Computed values

crystal, system, method, remark, ground-state Bader charge of Hf [e], "final-state partial charge on Hf from Bader analysis, including the charge of the core hole [e]"
pristine (001) facet of m-HfO2, "surface Hf atom (bonded to 6 O; 0.9 Å below the adsorbate-free surface's top heavy atom) beside reacted HBr (split into Br (on Hf) and H (on O)), θ = 0.95 nm⁻²", r²SCAN on r²SCAN+rVV10 geometries, "the surface is metastable, as it has a lower form; other products may be lower", 2.65, 2.79